Calculations on a surface W atom (bonded to H and 10 W, and to 2 C of the adsorbate; 0.1 Å above the adsorbate-free surface's top heavy atom; one of 2 alike) beside the adsorbed product of the step ZnEt* → Zn* + Et* (earlier: ZnEt2 dissociates at its bond to Et) on bare W(110) (coverage 0.88 per nm²) with r2SCAN ΔSCF on r2SCAN+rVV10 geometries (remark: its lab check passed, but had no case like this; the product may have lower forms) yield a W 4f7/2 core-level binding energy relative to EF (calibrated against one experimental peak) of 31.36 eV, a W 4f7/2 chemical shift referenced to the substrate's own W 4f7/2 line of -0.03 eV, a W 4f7/2 BE shift from the substrate line (initial-state part only) of 0.03 eV and a final-state (screening) contribution to the W 4f7/2 binding energy shift from the substrate line of -0.06 eV.